compound & case & method & remark & result \\
\hline
decomposition of adsorbed COH to adsorbed OH and adsorbed atomic carbon on the Rh(100) surface & - & harmonic transition-state theory on r2SCAN+rVV10//rev-vdW-DF2 & the same calculation in rev-vdW-DF2 missed its lab check on barriers & log10 of the forward rate constant in s⁻¹ (200 °C) 0.3; log10 of the forward rate constant in s⁻¹ (300 °C) 2.4; log10 of the forward rate constant in s⁻¹ (400 °C) 3.9; log10 of the backward rate constant in s⁻¹ (300 °C, per site at unit coverages) -2.1 \\
Ru(dmbd)(CO)$_{3}$* → Ru(CO)$_{3}$* + dmbd* on Ru(0001) with 3.8 CO nm⁻² preadsorbed & 1.59 nm² cell, dmbd: 2,3-dimethylbutadiene & harmonic transition-state theory on rev-vdW-DF2 & this method missed its lab check on clean surfaces' barriers; a ligand is bound by another atom than usual; an adsorbed state may be short-lived; the barrier may be far too high, as the top wasn't joined to the reactant; no saddle, as the path falls straight to the products; may be too fast, as any rise to the separated fragments isn't counted & log10 of the forward rate constant in s⁻¹ (200 °C) 6.7; log10 of the forward rate constant in s⁻¹ (300 °C) 7.9; log10 of the forward rate constant in s⁻¹ (400 °C) 8.8 \\
the reaction (CH3)3CNH2* → (CH3)3CNH* + H* on Mo(110) precovered with 2.3 acac per nm² & 1.75 nm² cell, acac: acetylacetonate & harmonic transition-state theory on optB88-vdW//rev-vdW-DF2 & the same calculation in rev-vdW-DF2 missed its lab check on clean surfaces' barriers; the layer has a lower arrangement that the search missed; the barrier may be too high, as the path starts above the reactants' lowest state; may be too fast, as any rise to the separated fragments isn't counted & log10 of the forward rate constant in s⁻¹ (200 °C) 2.1; log10 of the forward rate constant in s⁻¹ (300 °C) 4.0; log10 of the forward rate constant in s⁻¹ (400 °C) 5.4 \\
elementary step CH$_{3}$CH$_{2}$I* → CH$_{2}$CH$_{2}$I* + H* on I-covered Ir(111) with 4.8 preadsorbed I atoms per nm² & 1.03 nm² cell & harmonic transition-state theory on optB88-vdW//rev-vdW-DF2 & the same calculation in rev-vdW-DF2 missed its lab check on clean surfaces' barriers; the layer rearranges into a higher form than its reference, and a lower one may exist & log10 of the forward rate constant in s⁻¹ (200 °C) 2.4; log10 of the forward rate constant in s⁻¹ (300 °C) 4.1; log10 of the forward rate constant in s⁻¹ (400 °C) 5.3; log10 of the backward rate constant in s⁻¹ (300 °C, per site at unit coverages) 5.0; log10 of the reaction probability per collision from the gas (300 °C, if the layer doesn't block it) -7.0 \\
H atom transfer from adsorbed HCO to the Al-terminated Ni$_{2}$Al$_{3}$(10-11) surface, leaving CO* & - & harmonic transition-state theory on r2SCAN+rVV10//rev-vdW-DF2 & the same calculation in rev-vdW-DF2 missed its lab check on barriers; a much lower path may exist & log10 of the forward rate constant in s⁻¹ (200 °C) -4.5; log10 of the forward rate constant in s⁻¹ (300 °C) -1.1; log10 of the forward rate constant in s⁻¹ (400 °C) 1.2; log10 of the backward rate constant in s⁻¹ (300 °C, per site at unit coverages) 6.1 \\
the reaction CH3NH* → CH3* + NH* on Al/Ru-terminated RuAl(110) & - & harmonic transition-state theory on r2SCAN+rVV10//rev-vdW-DF2 & the same calculation in rev-vdW-DF2 missed its lab check on barriers; the slab's lower magnetic state isn't used & log10 of the forward rate constant in s⁻¹ (200 °C) -0.1; log10 of the forward rate constant in s⁻¹ (300 °C) 2.2; log10 of the forward rate constant in s⁻¹ (400 °C) 3.9; log10 of the backward rate constant in s⁻¹ (300 °C, per site at unit coverages) -5.4 \\
step in which adsorbed cyclo[CH(SiH$_{2}$)CHCHCHCH] gives up H to the Si/Ti-terminated TiSi$_{2}$(131) surface of the C54 phase (axes a < b < c), leaving cyclo[CH(SiH)CHCHCHCH]* & - & harmonic transition-state theory on optB88-vdW//rev-vdW-DF2 & the same calculation in rev-vdW-DF2 missed its lab check on barriers; an adsorbate has partly split & log10 of the forward rate constant in s⁻¹ (200 °C) 8.8; log10 of the forward rate constant in s⁻¹ (300 °C) 9.6; log10 of the forward rate constant in s⁻¹ (400 °C) 10.1 \\
loss of one Cl atom from adsorbed HfH(NH$_{2}$)Cl to the Hf/N-terminated HfN(100) surface, leaving HfH(NH$_{2}$)* and Cl* & - & harmonic transition-state theory on r2SCAN+rVV10//rev-vdW-DF2 & the same calculation in rev-vdW-DF2 missed its lab check on barriers & log10 of the forward rate constant in s⁻¹ (200 °C) 4.7; log10 of the forward rate constant in s⁻¹ (300 °C) 6.1; log10 of the forward rate constant in s⁻¹ (400 °C) 7.1; log10 of the backward rate constant in s⁻¹ (300 °C, per site at unit coverages) 8.5 \\